Computed values

Within HISS, the (010) surface of lanthanum sulfide (C2/m, #12) (18.9 Å film) is found to have a theoretical E_g of 3.41 eV. In the lab, bulk La2S3 (phase not stated) shows a band gap of 3.0 eV.
Within optB88-vdW, the (11-20) surface of HfZr2NbN4 (R-3m, #166) (4.8 Å film) is found to have a theoretical E_g of 0.00 eV.